DFT results

[HSE06 hybrid DFT] hexagonal tantalum telluride Ta₃Te₄ (space group P6₃/m), (0001)-oriented surface, 7.1 Å thick film (remark: doubtful: it includes the strain energy of another functional's geometry): surface energy = 0.84 J/m2
[r2SCAN meta-GGA] ferruccite (NaBF4) (space group Cmcm), (100) surface, 3.4 Å film: ionization energy = 9.72 eV
[GGA-PBEsol] trigonal magnesium cadmium zinc oxide Mg₂CdZn₅O₈ (space group P3m1), neutral native Zn interstitial (Znᵢ), 48-atom simulation cell, with respect to the elemental phases: formation energy = 1.22 eV
[GGA-PBEsol] MnGa4 (space group R-3m), Pd substituting for Mn, 1 in 6: lattice constant a = 7.856 Å, lattice constant c = 4.804 Å, mean distance from the doped site to its 8 nearest neighbours = 2.469 Å, change in volume per atom = 1.962 %
[mBEEF] tetragonal Sc₂FePt intermetallic (space group P4/mmm), (110)-oriented surface, 4.5 Å thick film (remark: doubtful: it includes the strain energy of another functional's geometry): surface energy = 1.74 J/m2
[SG4] Cu5Si (space group Cm), Ge substituting for Si, 1 in 6: density of states within about 0.4 eV of the Fermi level = 0.295 states/eV per atom
[DFT-LDA] rhombohedral LaYAsSb (space group R3m), neutral antisite As on the Sb sublattice (AsSb), supercell size: 28 atoms: density of states within about 0.4 eV of the Fermi level = 0.174 states/eV per atom
[r2SCAN meta-GGA] tetragonal palladium zinc fluoride PdZnF₄ (space group I4̄), neutral native F interstitial (Fᵢ), 24-atom simulation cell, with respect to the elemental phases (remark: doubtful: it includes the strain energy of another functional's geometry): formation energy = -1.41 eV
[HSE06 hybrid DFT] BaZrWN4 (space group P21/m): lattice constant a = 5.769 Å, lattice constant b = 5.907 Å, lattice constant c = 7.363 Å
[HSE06 hybrid DFT] orthorhombic ZrAuInSn intermetallic (space group Pmmm), neutral antisite Zr on the Sn sublattice (ZrSn), supercell size: 32 atoms: density of states within about 0.4 eV of the Fermi level = 0.382 states/eV per atom
[DFT-LDA] orthorhombic TiBi₂ intermetallic (space group Fddd), (010)-oriented surface, 5.1 Å thick film: work function = 4.37 eV
[PBEsol+D3(BJ)] tetragonal Cs₂IBr₃F₂ (space group I4mm): mean electron effective mass = 0.46 m_e